1. Rb₃InNp₂S₆ (#12): HSE06 hybrid DFT computed smallest direct band-gap energy Eg,dir 1.27 eV
2. Ag4SO4 (I-42m): r2SCAN meta-GGA Vzz at the O nucleus 13.7 ×10²¹ V/m², asymmetry parameter of the electric field gradient at O 0.22, magnitude of CQ(O) 8.50 MHz, highest-frequency O NQR line 2.53 MHz
3. Sr₂AuAl (#38): r2SCAN meta-GGA Vzz at the Al nucleus -0.78 ×10²¹ V/m², asymmetry parameter of the electric field gradient at Al 0.29, magnitude of CQ(Al) 2.78 MHz, highest-frequency Al NQR line 0.821 MHz
4. Ba₃Cu₄P₄ (#164): r2SCAN meta-GGA nearest-neighbour Cu–P distance 2.28 Å, nearest-neighbour Ba–P distance 3.17 Å
5. Mg₈Ga₂Al (#71): r2SCAN meta-GGA magnitude of CQ(Al) 1.53 MHz, highest-frequency Al NQR line 0.418 MHz
6. Sm₂US₅ (#62): r2SCAN meta-GGA electron density-of-states effective mass 0.51 m₀, conduction band effective density of states Nc at 300 K 9.1e+18 per cm³, energy of the next same-spin conduction band above the lowest conduction band 0.13 eV, energy separation to the opposite-spin conduction band minimum 0.36 eV, hole effective mass 2.8 m₀, hole density-of-states effective mass 2.5 m₀
7. HfNiRh₂ (#123): r2SCAN meta-GGA resistivity–mean free path product along the worst axis 11.5 ×10⁻¹⁶ Ω m², spin polarization of the current -21 %
8. La₂Ni₃ZnGe₄ (#115): r2SCAN meta-GGA lanthanum 5d density of states at the Fermi energy per eV per lanthanum atom 0.48, lanthanum 4f density of states at the Fermi energy per eV per lanthanum atom 0.086, nickel 3d density of states at the Fermi energy per eV per nickel atom 0.52, zinc 3d density of states at the Fermi energy per eV per zinc atom 0.013, germanium 4s density of states at the Fermi energy per eV per germanium atom 0.042, germanium 4p density of states at the Fermi energy per eV per germanium atom 0.30
9. FeZnGe (Pmmm): r2SCAN meta-GGA elastic stiffness constant C44 30.5 GPa, elastic stiffness constant C55 46.6 GPa, elastic stiffness constant C66 80.9 GPa
10. LaYCo17 (R3m): r2SCAN meta-GGA 5d-projected electron count per La site in the occupied bands 2.7, occupied La 5d band center relative to the Fermi level -2.92 eV, 4f-projected electron count per La site in the occupied bands 0.2, occupied La 4f band center relative to the Fermi level -1.99 eV, 4d-projected electron count per Y site in the occupied bands 2.3, occupied Y 4d band center relative to the Fermi level -2.73 eV
11. RbK₃In₂Cl₆ (#12): r2SCAN+rVV10 5p-projected electron count per In site in the occupied bands 0.8, 3p-projected electron count per Cl site in the occupied bands 5.7, band center ε_3p − E_VBM of occupied Cl states -2.12 eV
12. RbMgMoCl₆ (#149): r2SCAN+U+rVV10 shifted to the HSE06 gap direct absorption onset at α = 1 μm⁻¹ 4.16 eV, computed onset–gap separation (E_onset − E_gap) 0.43 eV, direct absorption onset at α = 10 μm⁻¹ 5.32 eV, coefficient of direct absorption for 589 nm light 0.00 per μm, ideal PCE at 0.5 μm absorber thickness (direct transitions only) 0.0 %